[Boltzmann equation in the hybrid HSE06] triclinic Tl2MgNiAl10F36 (space group P-1), temperature: 300 (remark: without scattering by spins): average lattice thermal conductivity at 300 K from the Boltzmann transport equation (HSE06) = 2.60 W/(m K), lattice contribution to the thermal conductivity at 300 K, minimized over direction (Boltzmann equation, HSE06 hybrid functional) = 2.09 W/(m K), ratio of maximum to minimum directional lattice thermal conductivity at 300 K from the Boltzmann transport equation with HSE06 = 1.47
[Boltzmann equation in the hybrid HSE06] tetragonal CuAlSi2As4 (space group I-4), temperature: 300, grain: 1000: average lattice thermal conductivity at 300 K from the Boltzmann transport equation (HSE06) = 29.04 W/(m K), lattice contribution to the thermal conductivity at 300 K, minimized over direction (Boltzmann equation, HSE06 hybrid functional) = 27.76 W/(m K), ratio of maximum to minimum directional lattice thermal conductivity at 300 K from the Boltzmann transport equation with HSE06 = 1.07, average phonon linewidth as a percentage of frequency at 300 K from a BTE calculation at the HSE06 level = 0.51 %, fractional contribution of the wave-like channel to κph at T = 300 K (BTE, HSE06 force constants) = 0.35 %, κl,avg (grain size 1000 nm, 300 K, BTE/HSE06) = 19.69 W/(m K)
[Boltzmann equation in the hybrid HSE06] tetragonal BeB2S4 (space group I-4), temperature: 300: average lattice thermal conductivity at 300 K from the Boltzmann transport equation (HSE06) = 63.62 W/(m K), lattice contribution to the thermal conductivity at 300 K, minimized over direction (Boltzmann equation, HSE06 hybrid functional) = 56.47 W/(m K), ratio of maximum to minimum directional lattice thermal conductivity at 300 K from the Boltzmann transport equation with HSE06 = 1.38, average phonon linewidth as a percentage of frequency at 300 K from a BTE calculation at the HSE06 level = 0.34 %, fractional contribution of the wave-like channel to κph at T = 300 K (BTE, HSE06 force constants) = 0.17 %
[Boltzmann equation in the hybrid HSE06] orthorhombic HfSi2O3N2 (space group Pbam), temperature: 300, grain: 20: average lattice thermal conductivity at 300 K from the Boltzmann transport equation (HSE06) = 29.03 W/(m K), lattice contribution to the thermal conductivity at 300 K, minimized over direction (Boltzmann equation, HSE06 hybrid functional) = 16.82 W/(m K), ratio of maximum to minimum directional lattice thermal conductivity at 300 K from the Boltzmann transport equation with HSE06 = 3.03, average phonon linewidth as a percentage of frequency at 300 K from a BTE calculation at the HSE06 level = 0.84 %, fractional contribution of the wave-like channel to κph at T = 300 K (BTE, HSE06 force constants) = 0.82 %, average lattice thermal conductivity at 300 K for a grain size of 20 nm (HSE06) = 7.6 W/(m K)